Compound	Space group	Theory	Result
NaCl-type thorium monoantimonide	-	DFT (PBEsol)	product of λ and the phonons' mean square energy 39 meV²; logarithmic mean energy of the phonons that couple 9.6 meV
SrIrP (strontium iridium phosphide)	P213	DFT (PBEsol)	product of λ and the phonons' mean square energy 157 meV²; logarithmic mean energy of the phonons that couple 16.6 meV
SrCu intermetallic	P63/mmc	DFT (PBEsol)	product of λ and the phonons' mean square energy 25 meV²; logarithmic mean energy of the phonons that couple 10.4 meV
La2PI2	P-3m1	DFT (PBEsol)	product of λ and the phonons' mean square energy 66 meV²; logarithmic mean energy of the phonons that couple 13.2 meV
PdAu2 intermetallic	Cmcm	DFT (PBEsol)	product of λ and the phonons' mean square energy 17 meV²; logarithmic mean energy of the phonons that couple 12.3 meV
HfGeSe	P4/nmm	DFT (PBEsol)	product of λ and the phonons' mean square energy 58 meV²; logarithmic mean energy of the phonons that couple 17.9 meV
B2 YbTl	-	DFT (PBEsol)	product of λ and the phonons' mean square energy 15 meV²; logarithmic mean energy of the phonons that couple 6.9 meV
Ti4In2CN	P-3m1	DFT (PBEsol)	product of λ and the phonons' mean square energy 335 meV²; logarithmic mean energy of the phonons that couple 28.1 meV
LaRu2Al2B (lanthanum ruthenium aluminum boride)	P4/mmm	r2SCAN meta-GGA	product of λ and the phonons' mean square energy 181 meV²; logarithmic mean energy of the phonons that couple in r2SCAN 21.0 meV
Ti3TaIn2C2 (titanium tantalum indium carbide)	P3m1	DFT (PBEsol)	product of λ and the phonons' mean square energy 210 meV²; logarithmic mean energy of the phonons that couple 22.9 meV
Ni5GaP (nickel gallium phosphide)	P4/mmm	DFT (PBEsol)	product of λ and the phonons' mean square energy 42 meV²; logarithmic mean energy of the phonons that couple 19.0 meV
Nb3Be2B2 (niobium beryllium boride)	Immm	DFT (PBEsol)	product of λ and the phonons' mean square energy 560 meV²; logarithmic mean energy of the phonons that couple 32.2 meV